Computed values

According to r²SCAN on HSE06 geometries, a nearest-neighbor V_B–C_N pair in B1 N1 (F-43m) (charge -1, spin 1/2, about Cs symmetry, nucleus: N with 3 B at 1.48 to 1.50 Å, 2.76 Å from the atom with the most spin) has a quadrupolar coupling constant C_Q for nitrogen-14 of -2.30 MHz and a net unpaired spin inside the atomic Voronoi polyhedron of -0.051 electrons.
According to r²SCAN on HSE06 geometries, a nearest-neighbor N_i–Zr_Al pair in wurtzite AlN (charge -1, spin 1/2, about C1 symmetry, nucleus: N with 4 Al at 1.82 to 1.96 Å, 4.5 Å from the atom with the most spin) (remark: this charge is never the stable one) has a quadrupolar coupling constant C_Q for nitrogen-14 of -0.79 MHz and a net unpaired spin inside the atomic Voronoi polyhedron of 0.064 electrons.
At the r²SCAN on HSE06 geometries level, Cr_Si in N2 O1 Si2 (Cmc21) (charge 0, spin 1, about C1 symmetry, nucleus: N with 2 Si at 1.71 to 1.72 Å and 1 Cr at 1.82 Å, 1.82 Å from the atom with the most spin) shows a quadrupolar coupling constant C_Q for nitrogen-14 of -1.32 MHz and a net unpaired spin inside the atomic Voronoi polyhedron of 0.004 electrons.
At the r²SCAN on HSE06 geometries level, Mn on Ga's site next to interstitial Be in wurtzite GaN (P63mc) (charge +2, spin 2, about Cs symmetry, nucleus: N with 1 Mn at 1.93 Å and 3 Ga at 1.97 to 1.98 Å, 1.93 Å from the atom with the most spin) shows a quadrupolar coupling constant C_Q for nitrogen-14 of 0.99 MHz and a net unpaired spin inside the atomic Voronoi polyhedron of -0.056 electrons.